First-principles data

Calculations on a (11-20)-oriented surface of ordered Si0.5Ge0.5 (space group R-3m) (7.9-Å-thick slab passivated with hydrogen) with PBE yield a distance between the film's outermost nuclei other than H of 5.910 Å and a shortest distance between two atoms other than H of 2.353 Å.